First-principles data

At the r²SCAN level, Hf2NiPdCu2In2 (P-4m2) shows a mean Bader charge (Hf) of 1.55 e, a mean Bader charge (Ni) of -0.92 e, a mean Bader charge (Pd) of -1.19 e, a mean Bader charge (Cu) of -0.56 e and a mean Bader charge (In) of 0.06 e.

At the r²SCAN level, Sc2CuSi (P21/m) shows a mean Bader charge (Sc) of 1.50 e, a mean Bader charge (Cu) of -1.29 e and a mean Bader charge (Si) of -1.72 e.

At the r²SCAN+rVV10 level, LaAuBi2 (I4/mmm) shows a mean Bader charge (La) of 1.51 e, a mean Bader charge (Au) of -0.71 e and a mean Bader charge (Bi) of -0.40 e.

According to r²SCAN, FeCo6Zn (P-6m2) has a mean Bader charge (Fe) of 0.27 e, a mean Bader charge (Co) of -0.05 e and a mean Bader charge (Zn) of 0.06 e.